tetragonal Ga3BAs4 (P-4m2, tetragonal), with the lattice vectors of Ga3BP4
functional: PBEsol
calculated band gap: 0.17 eV

trigonal ScAgS2 (P3m1, trigonal)
functional: PBEsol
calculated band gap: 1.33 eV

hexagonal BiTeF (P63mc, hexagonal), -1% (0001) biaxial strain
functional: r2SCAN+D3(BJ)-ATM
calculated band gap: 1.59 eV

cubic Nb6SnBi (Pm-3, cubic)
functional: HSE06
calculated band gap: 0.00 eV